Crystal  Space group  Functional  Remark  Result
Ca3Au4Zn2Sn2  P-3m1, trigonal  r2SCAN meta-GGA  -  Au–Zn nearest-neighbor distance 2.66 Å; Au–Sn nearest-neighbor distance 2.71 Å; Ca–Au nearest-neighbor distance 3.11 Å
La2Rh2Zn3  C2/m, monoclinic  r2SCAN meta-GGA  metallic, and in good metals electrons carry most of the heat  bulk-to-shear modulus ratio 3.09; longitudinal elastic wave velocity (v_l) 4.01 km s⁻¹; transverse sound velocity 1.91 km s⁻¹; average sound velocity 2.14 km s⁻¹; Debye temperature (Θ_D) 235 K; glass limit of κ_lat 0.59 W/(m·K)